{"formula": "p(2×1)-O/W(110) (0.5 ML, threefold hollow)", "case": "surface W atom (bonded to O and 10 W, and to Cl of the adsorbate; 1.1 Å below the adsorbate-free surface's top heavy atom; one of 4 alike) beside the adsorbed product of the step TiCl4 → TiCl3* + Cl*, θ = 0.88 nm⁻²", "xc": "RPBE ΔSCF on r2SCAN+rVV10 geometries", "remark": "its lab check passed, but had no case like this; the product may have lower forms", "binding energy of the W 4f7/2 photoemission line (zero at the Fermi level, calibrated using one measured line) [eV]": 31.51, "XPS chemical shift of W 4f7/2 from the substrate component [eV]": 0.12}